{"formula": "hexagonal LaSeF (0001) grown on hexagonal WSe2 (0001)", "xc": "r2SCAN+rVV10", "work of separation W_sep [J m⁻²]": 0.235, "minimum interfacial distance [Å]": 2.95, "interface dipole (ID) [eV]": 0.125}
{"formula": "P3121 AlPO4(0001) on P63/mmc MoSe2(0001)", "xc": "r2SCAN+rVV10", "work of separation W_sep [J m⁻²]": 0.302, "minimum interfacial distance [Å]": 2.83, "interface dipole (ID) [eV]": 0.687}
{"formula": "TiN on AlSb(110)", "xc": "DFT-r2SCAN", "specific interface energy γi [J m⁻²]": 1.74}
{"formula": "P-4m2 AlInAs2(112) [zincblende (110)] on R-3m B6As(10-11)", "xc": "r2SCAN+rVV10", "work of separation W_sep [J m⁻²]": 1.91, "minimum interfacial distance [Å]": 2.14, "interface dipole (ID) [eV]": -0.741}
{"formula": "I4/mmm Ba4Sb2O(001) on F-43m GaAs(100)", "xc": "r2SCAN+rVV10 with HSE06 band edges", "valence-band offset (film minus the substrate) [eV]": 0.591, "conduction-band offset (film minus the substrate) [eV]": 0.241}
{"formula": "HfO2 (010) (Pbca) grown on 4H SiC (11-20)", "xc": "r2SCAN+rVV10", "work of separation W_sep [J m⁻²]": 4.31, "minimum interfacial distance [Å]": 1.66, "interface dipole (ID) [eV]": -0.274}
{"formula": "cubic TiN (100) grown on tetragonal La2O2Te (103)", "xc": "r2SCAN+rVV10", "minimum interfacial distance [Å]": 2.04, "interface dipole (ID) [eV]": 0.127}
{"formula": "body-centered cubic Li (110) grown on hexagonal Tm (10-10)", "xc": "r2SCAN+rVV10", "work of separation W_sep [J m⁻²]": 1.41, "minimum interfacial distance [Å]": 3.02, "contact potential [eV]": -0.297}